HSE06 on r²SCAN geometries gives an In atom (bonded to 6 O; 3.74 Å from the defect) at interstitial H (charge -1; as H on metal; nearest metals Ga at 1.6 Å, Zn at 3.0 Å, In at 3.0 Å, Zn at 3.1 Å and Ga at 3.2 Å) in amorphous InGaZnO₄ generated with a cooling rate of 270 K/ps (remark: such values missed their lab check, which had only other elements; a learned potential made the glass; usually not the lowest form at this charge; includes a lasting rearrangement of the glass) a ¹¹⁵In quadrupole coupling C_Q (eQV_zz/h) of -326 MHz.

HSE06 on r²SCAN geometries predicts that an In atom (bonded to 6 O at 2.07 to 2.34 Å) in amorphous In-Zn oxide (In:Zn = 5:1) (defect-free, quenched sample 2) (remark: such values missed their lab check, which had only other elements; a learned potential made the glass) has a ¹¹⁵In quadrupole coupling C_Q (eQV_zz/h) of 255 MHz.

LAK on r²SCAN geometries predicts that an In atom (bonded to 5 O at 2.03 to 2.38 Å) in amorphous In-Ga-Zn oxide (In:Ga:Zn = 3:1:1) (defect-free, quenched sample 1) (remark: such values missed their lab check, which had only other elements; a learned potential made the glass; the sign means little, as η is near 1) has a ¹¹⁵In quadrupole coupling C_Q (eQV_zz/h) of -108 MHz.

LAK on r²SCAN geometries predicts that an In atom (bonded to 5 O; to 6 O without the defect; 3.89 Å from the defect) at an O vacancy holding one H (charge +1; as H on metal; the missing O was bonded to 4 In; nearest metals In at 2.1 Å, In at 2.2 Å, In at 2.6 Å, In at 3.0 Å and In at 3.5 Å) in amorphous indium zinc oxide with an atomic In:Zn ratio of 2:1 (remark: such values missed their lab check, which had only other elements; a learned potential made the glass) has a ¹¹⁵In quadrupole coupling C_Q (eQV_zz/h) of 208 MHz.

LAK on r²SCAN geometries predicts that an In atom (bonded to 6 O at 2.14 to 2.41 Å) in In₂O₃ in the amorphous phase (non-defective cell, melt-quench realization 4) (remark: such values missed their lab check, which had only other elements; a learned potential made the glass) has a ¹¹⁵In quadrupole coupling C_Q (eQV_zz/h) of -155 MHz.

HSE06 on r²SCAN geometries gives an In atom (bonded to 6 O at 2.09 to 2.29 Å) in amorphous In-Ga-Zn oxide (In:Ga:Zn = 10:1:1) (defect-free, quenched sample 1) (remark: such values missed their lab check, which had only other elements; a learned potential made the glass) a ¹¹⁵In quadrupole coupling C_Q (eQV_zz/h) of 230 MHz.

DFT (r2SCAN) predicts that an In atom (bonded to 6 O at 2.05 to 2.35 Å) in In-Ga-Zn oxide (amorphous, 4:1:1 metal atomic ratio) (non-defective cell, melt-quench realization 2) (remark: such values missed their lab check, which had only other elements; a learned potential made the glass; the sign means little, as η is near 1) has a ¹¹⁵In quadrupole coupling C_Q (eQV_zz/h) of -224 MHz and an EFG asymmetry parameter η of 0.94.

r²SCAN with semicore states gives an In atom (bonded to 5 O at 2.06 to 2.19 Å) in In-Ga-Zn oxide (amorphous, 2:2:1 metal atomic ratio) (non-defective cell, melt-quench realization 6) (remark: such values missed their lab check, which had only other elements; a learned potential made the glass) a ¹¹⁵In quadrupole coupling C_Q (eQV_zz/h) of 229 MHz.